{"formula": "Ta2MoCo", "sg": "Fm-3m", "case": "(110) surface, 4.5 Å film", "xc": "MACE-MPA-0 (machine-learned potential)", "E_surf [J/m^2]": 2.29}